At the r2SCAN level, Li2HgGa (space group F-43m) shows a width of the clear window above the lowest plasmon of 0.00 eV, a width of the hyperbolic range of photon energy of 0.00 eV, a chroma C* of 50, a lightness L* of 63, a redness a* of 50 and a yellowness b* of -7.

According to r2SCAN, PdAl2 (space group Fm-3m) has a width of the clear window above the lowest plasmon of 0.00 eV, a width of the hyperbolic range of photon energy of 0.00 eV, a chroma C* of 37, a lightness L* of 94, a redness a* of -10 and a yellowness b* of 35.

At the r2SCAN+rVV10 level, Sc2NCl2 (space group P-3m1) shows a width of the clear window above the lowest plasmon of 0.43 eV, a width of the hyperbolic range of photon energy of 1.33 eV, a chroma C* of 14, a lightness L* of 46, a redness a* of 3 and a yellowness b* of -13.

At the r2SCAN level, LiTe2 (space group P-3m1) shows a width of the clear window above the lowest plasmon of 0.34 eV, a width of the hyperbolic range of photon energy of 0.06 eV, a chroma C* of 5, a lightness L* of 89, a redness a* of -4 and a yellowness b* of -3.

At the r2SCAN level, Rb2Au (space group Fm-3m) shows a width of the clear window above the lowest plasmon of 0.77 eV, a width of the hyperbolic range of photon energy of 0.00 eV, a chroma C* of 87, a lightness L* of 77, a redness a* of -17 and a yellowness b* of 85.

At the r2SCAN level, PtAu2Al6 (space group I4/mmm) shows a width of the clear window above the lowest plasmon of 0.00 eV, a width of the hyperbolic range of photon energy of 0.00 eV, a chroma C* of 63, a lightness L* of 88, a redness a* of -3 and a yellowness b* of 63.

At the r2SCAN level, ZrHCl (space group R-3m) shows a width of the clear window above the lowest plasmon of 0.66 eV, a width of the hyperbolic range of photon energy of 0.34 eV, a chroma C* of 4, a lightness L* of 61, a redness a* of 3 and a yellowness b* of -2.

At the r2SCAN level, Li2Sc3O5 (space group C2/m) shows a width of the clear window above the lowest plasmon of 3.30 eV, a width of the hyperbolic range of photon energy of 0.31 eV, a chroma C* of 47, a lightness L* of 50, a redness a* of 24 and a yellowness b* of 41.

According to r2SCAN+rVV10, LuH3 (space group P63/mmc) has a width of the clear window above the lowest plasmon of 1.10 eV, a width of the hyperbolic range of photon energy of 0.28 eV, a chroma C* of 2, a lightness L* of 60, a redness a* of -2 and a yellowness b* of 0.00.

At the r2SCAN+rVV10 level, BaCuSi (space group P63/mmc) shows a width of the clear window above the lowest plasmon of 0.00 eV, a width of the hyperbolic range of photon energy of 0.00 eV, a chroma C* of 35, a lightness L* of 81, a redness a* of -9 and a yellowness b* of 34.

At the r2SCAN+rVV10 level, TlPbTe2Cl2 (space group P21/m) shows a width of the clear window above the lowest plasmon of 0.00 eV, a width of the hyperbolic range of photon energy of 2.13 eV, a chroma C* of 45, a lightness L* of 77, a redness a* of 2 and a yellowness b* of 45.

At the r2SCAN level, SrSi2 (space group P6/mmm) shows a width of the clear window above the lowest plasmon of 0.00 eV, a width of the hyperbolic range of photon energy of 0.10 eV, a chroma C* of 35, a lightness L* of 77, a redness a* of 5 and a yellowness b* of 34.

According to r2SCAN, ScZrN2 (space group R-3m) has a width of the clear window above the lowest plasmon of 0.38 eV, a width of the hyperbolic range of photon energy of 0.00 eV, a chroma C* of 74, a lightness L* of 78, a redness a* of 20 and a yellowness b* of 71.

According to r2SCAN, half-Heusler MgPtSb (space group F-43m) has a width of the clear window above the lowest plasmon of 0.00 eV, a width of the hyperbolic range of photon energy of 0.00 eV, a chroma C* of 36, a lightness L* of 55, a redness a* of 36 and a yellowness b* of -4.

At the r2SCAN level, BaNb3O7 (space group I-4m2) shows a width of the clear window above the lowest plasmon of 1.63 eV, a width of the hyperbolic range of photon energy of 1.28 eV, a chroma C* of 68, a lightness L* of 71, a redness a* of 14 and a yellowness b* of 67.

At the r2SCAN level, Li2IrSi3 (space group P63/mmc) shows a width of the clear window above the lowest plasmon of 0.00 eV, a width of the hyperbolic range of photon energy of 0.00 eV, a chroma C* of 3, a lightness L* of 74, a redness a* of -3 and a yellowness b* of 0.00.